Computed values

InZrS3 [P-31m] / r2SCAN+rVV10 / E_form -1.28 eV per atom
tetragonal Nb2Mo [I4/mmm], spin-orbit: if heavy / isotropic Eliashberg theory in r2SCAN / superconducting transition temperature from isotropic Eliashberg theory 2.4 K
cubic Y3Ga3Cr2O12 [Ia-3d] / r2SCAN+U / bulk modulus K 177 GPa
triclinic Zn2Ga9AlSiAs2Te11Se2 [P1] / r2SCAN+rVV10 / density ρ 5.27 g/cm3 / energy relative to competing phases 52 meV/atom / cohesive energy per atom 3.22 eV per atom
orthorhombic Cs2LiTaO4 [Cmc2_1] / r2SCANh / calculated Eg^dir 5.64 eV / density ρ 5.27 g/cm3 / energy relative to competing phases 8 meV/atom
CuPd2O3 [Cccm] / r2SCAN+rVV10 / E_form -0.71 eV per atom
AgFePtO4 [P2/m] / r2SCAN+U / E_form -0.93 eV per atom
tetragonal Fe2CoPt [P4/mmm] / DFT-r2SCAN / rigidity modulus 85 GPa / modulus of elasticity 224 GPa
hexagonal LiTa2N3 [P6_3/mcm] / DFT-r2SCAN / ρλ product 36.5 10⁻¹⁶ Ω m² / resistivity–mean free path product along the most favorable axis 30.6 10⁻¹⁶ Ω m² / ρ0λ along the worst transport axis 58.8 10⁻¹⁶ Ω m² / net transport spin polarization along the majority-spin direction 0.00 %
O1-NiO2 / r2SCAN+U+rVV10 / magnetic moment per atom 0.00 Bohr magnetons per atom
monoclinic ScIn2S4 [C2/m] / r2SCAN+rVV10 / rigidity modulus 19 GPa / modulus of elasticity 50 GPa
hexagonal Li2ZrAlB8 [P6/mmm] / DFT-r2SCAN / atomic volume 9.3 Å^3/atom
c-Zr3N4 [I-43d], carriers: holes / PBEsol, with the gap widened to HSE06's / optical dielectric constant ε∞ with the gap opened to match HSE06 10.8 / static dielectric constant ε0 with a scissor correction to the HSE06 gap 41.1
monoclinic Hg2CdS3 [C2], (100) facet / DFT-r2SCAN / surface energy σ 0.31 J/m2
trigonal LiAlP2Se6 [P-31c] / r2SCAN with the gap of HSE06, with independent particles / highest principal refractive index n_max (λ → ∞) 2.85 / WDD single-effective-oscillator energy Eo 5.3 eV
cubic BeCoCr4O8 [F-43m] / r2SCAN+U / rigidity modulus 91 GPa / modulus of elasticity 236 GPa
Bi4Pt4O13 [F-43m] / DFT-r2SCAN / bulk modulus K 184 GPa
tetragonal Ca2ScPt7P3 [I-4m2], (114) facet / DFT-r2SCAN / vacuum work function 4.46 eV
orthorhombic Sc3Al8Ge [Pmmm] / DFT-r2SCAN / electrical resistivity at 300 K 12.2 uOhm cm
orthorhombic CdGaAsS [Pmn2_1] / DFT-r2SCAN / rigidity modulus 29 GPa / modulus of elasticity 76 GPa
rhombohedral Co4Sb9As3 [R3] / r2SCAN+rVV10, without spin-orbit coupling, averaged at 300 K, over all directions / ⟨mh*⟩ 0.12 m₀
tetragonal Cu3GeSe4 [I-42m], (111) facet / DFT-r2SCAN / surface energy σ 0.51 J/m2
NaN [Pnma] / DFT-r2SCAN / max. atomic moment 0.35 μB / μ0M 0.00 T / FM stabilisation energy against the most favourable competing order -70.1 meV per magnetic atom
Y5Ru2O12 [C2/m] / Boltzmann equation in r2SCAN / off-diagonal share of the lattice thermal conductivity at 300 K from r2SCAN Boltzmann transport 4.55 % / average phonon linewidth-to-frequency ratio at 300 K from the Boltzmann transport equation with r2SCAN 1.38 %